crystal & space group & case & method & E$_{f}$ [eV/atom] \\
\hline
VZn$_{3}$ & P4/mmm, #123 & - & r2SCAN meta-GGA & -0.11 \\
K$_{5}$Ti$_{6}$Te$_{12}$ & P1, #1 & - & r²SCAN+rVV10 & -0.93 \\
Cu$_{6}$Sn & P-3, #147 & - & r2SCAN meta-GGA & 0.04 \\
LiMgHfNbO6 & R3 & - & r2SCAN meta-GGA & -3.10 \\
ScRu$_{3}$Au & P2$_{1}$/c, #14 & - & r2SCAN meta-GGA & -0.33 \\
GeBPO$_{5}$ & P2$_{1}$/c, #14 & - & r²SCAN+rVV10 & -2.18 \\
BiCu$_{2}$O$_{2}$(PO$_{4}$) & Pnma, #62 & - & r²SCAN+U & -1.62 \\
MoFe3Au3ZnSn & P4mm & - & r2SCAN meta-GGA & -0.02 \\
AuScO & P-1 & - & r²SCAN+rVV10 & -2.38 \\
ScAlNb$_{2}$Te$_{6}$ & P3m1, #156 & - & r²SCAN+rVV10 & -0.73 \\
Zr$_{3}$Be$_{3}$Si$_{2}$B & Fdd2, #43 & - & r2SCAN meta-GGA & -0.72 \\
W$_{3}$O$_{5}$ & Pnnm, #58 & - & r2SCAN meta-GGA & -1.89 \\
AuGeNbO$_{5}$ & P2$_{1}$/c, #14 & - & r²SCAN+rVV10 & -1.93 \\
bismuth ruthenate pyrochlore & - & - & r2SCAN meta-GGA & -1.23 \\
BeIn$_{2}$GeSb$_{4}$ & I-4, #82 & - & r2SCAN meta-GGA & -0.10 \\
Ni$_{2}$GaAlS$_{5}$ & R3m, #160 & - & r²SCAN+rVV10 & -0.80 \\
Ag$_{3}$ZnO$_{2}$ & P31m, #157 & - & r2SCAN meta-GGA & -0.60 \\
ScAl$_{2}$N$_{3}$ & Amm2, #38 & - & r2SCAN meta-GGA & -1.77 \\
TeSe2 & P-3m1 & - & r²SCAN+rVV10 & 0.00 \\
GeSi2O2 & P2221 & no spin & r2SCAN meta-GGA & -1.75 \\
SrCo2GeO6 & P63/m & - & r²SCAN+U & -1.93 \\
Cr$_{2}$ZnGe & Cmcm, #63 & - & r2SCAN meta-GGA & -0.03 \\
Ba$_{2}$AlOsO$_{6}$ & Fm-3m, #225 & - & r2SCAN meta-GGA & -2.55 \\
HfCuAsSe & P3m1, #156 & - & r2SCAN meta-GGA & -0.89 \\
YBiIrO$_{5}$ & Pmm2, #25 & - & r²SCAN+rVV10 & -1.99 \\
K$_{2}$VO(SeO$_{4}$)$_{2}$ & Cc, #9 & - & r²SCAN+U+rVV10 & -1.57 \\
YScSi & I4/mmm, #139 & - & revTPSS & -0.74 \\
FePdSnGeS$_{4}$ & P1, #1 & - & r²SCAN+rVV10 & -0.32 \\
Zn$_{4}$TiO$_{5}$ & Pmn2$_{1}$, #31 & - & r²SCAN+U & -1.97 \\
Ni$_{2}$AlZr$_{2}$N$_{5}$ & Pc, #7 & - & r2SCAN meta-GGA & -1.05 \\
MoGa2B & Cmmm & - & r2SCAN meta-GGA & -0.12 \\
Pb$_{2}$TiO$_{5}$ & Pc, #7 & - & r²SCAN+rVV10 & -1.98 \\